Computed values

- tetragonal hafnium oxide: PBE energy relative to the fluorite structure -34.38 meV/atom